Calculated properties

When the (100) face of orthorhombic AIS (10.5 Å thick film) is calculated with DFT (PBEsol), the ionization energy is 5.71 eV. When the (112̄0) face of ordered Mg₀.₅Zn₀.₅Se [P3m1, #156] (4.1 Å thick film) is calculated with DFT (PBE), the ionization energy is 6.22 eV.